formula & space group & system & theory & remark & result & measured \\
\hline
cubic Na3SbSe4 & I-43m & - & PBEsol & doubtful & mean electronic dielectric constant ε$_{∞}$ 6.578; long-wavelength refractive index n$_{∞}$ averaged over polarisation directions 2.565 & - \\
Zn3STe2 & Imm2 & - & EV93 & - & mean electronic dielectric constant ε$_{∞}$ 7.111; long-wavelength refractive index n$_{∞}$ averaged over polarisation directions 2.667 & - \\
orthorhombic ordered Mg$_{0.25}$Zn$_{0.75}$Se$_{0.75}$Te$_{0.25}$ & Amm2 & - & PBEsol & doubtful & mean electronic dielectric constant ε$_{∞}$ 7.125; long-wavelength refractive index n$_{∞}$ averaged over polarisation directions 2.669 & - \\
monoclinic CsNaLiSb & P2$_{1}$/m & - & PBEsol & doubtful & mean electronic dielectric constant ε$_{∞}$ 6.747; long-wavelength refractive index n$_{∞}$ averaged over polarisation directions 2.598 & - \\
trigonal ordered Hg$_{0.25}$Zn$_{0.75}$S & P3m1 & under biaxial strain of +2% in the (0001) plane & LDA & doubtful & mean electronic dielectric constant ε$_{∞}$ 7.428; long-wavelength refractive index n$_{∞}$ averaged over polarisation directions 2.725 & - \\
trigonal Ba$_{3}$As$_{2}$S$_{8}$ & P$\bar{3}$m1 & - & HLE16 & - & mean electronic dielectric constant ε$_{∞}$ 4.287; absorption edge at α = 10 μm⁻¹ 3.085 eV; reflectance at 589 nm 16.81 %; RI at 589 nm 2.389; 589 nm extinction coefficient 0.024; RI at 193 nm 2.379 & - \\
monoclinic K$_{2}$AgAuS$_{2}$ & C2/m & - & EV93 & - & mean electronic dielectric constant ε$_{∞}$ 4.195; long-wavelength refractive index n$_{∞}$ averaged over polarisation directions 2.048 & - \\
orthorhombic AlAsO$_{4}$ & Cmcm & - & AK13 & - & mean electronic dielectric constant ε$_{∞}$ 3.002; long-wavelength refractive index n$_{∞}$ averaged over polarisation directions 1.732 & AlAsO4 (trigonal, P3121): refractive index = 1.596 (at 589.6 nm) \\
CaMg5As4 & P-3m1 & - & PBEsol & doubtful & mean electronic dielectric constant ε$_{∞}$ 10.03; long-wavelength refractive index n$_{∞}$ averaged over polarisation directions 3.167 & - \\
rhombohedral Ti$_{2}$PtNiSi$_{2}$ & R3m & - & PBEsol & doubtful & mean electronic dielectric constant ε$_{∞}$ 20.13; long-wavelength refractive index n$_{∞}$ averaged over polarisation directions 4.487 & - \\
trigonal BaRhO$_{6}$Br & P312 & - & PBEsol & doubtful & mean electronic dielectric constant ε$_{∞}$ 12.47; long-wavelength refractive index n$_{∞}$ averaged over polarisation directions 3.532 & - \\
trigonal NaAcFeH$_{6}$ & P3m1 & - & PBEsol & doubtful & mean electronic dielectric constant ε$_{∞}$ 7.146; long-wavelength refractive index n$_{∞}$ averaged over polarisation directions 2.673 & - \\